## α-aluminium oxide, germanium atom occupying an aluminum lattice site (Ge_Al), charge +1, atom: Al with 6 O at 1.83 to 2.01 Å, 2.7 Å from the defect
PBEsol ΔSCF on r2SCAN geometries results
remark: such values missed their lab check, which had only other elements
core-level Al 2p binding-energy shift (relative to the perfect crystal): 0.53 eV